Computed values

We ran DFT-PBEsol on the (101) surface of FeIr3Ga2 (space group P4/mmm) (8.5 Å film) and found that its DOS within ~0.2 eV of EF is 0.658 states/eV per atom, its spin polarization P close to the Fermi level is -25.37 % and its maximum local spin moment is 3.103 μB.